Calculated properties

When interstitial H (charge 0; as H on metal; nearest metals Zn at 1.7 Å, Ga at 2.4 Å, Zn at 2.5 Å, Ga at 2.8 Å and In at 3.0 Å) in InGaZnO4 quenched into the amorphous state at 270 K ps⁻¹ is calculated with LAK on r²SCAN geometries (remark: not checked against measurements; a learned potential made the glass; the structure isn't a minimum in HSE06; this form is never the stable one in HSE06), the overall ESR hyperfine broadening from In, Ga and H nuclei (standard deviation σ) is 18.2 mT, the RMS field spread σ_B of the whole In, Ga and H EPR hyperfine pattern about its center of gravity (largest single-nucleus contribution excluded) is 9.0 mT and the spin delocalization (participation ratio, fraction of the ~170-atom cell) is 0.035.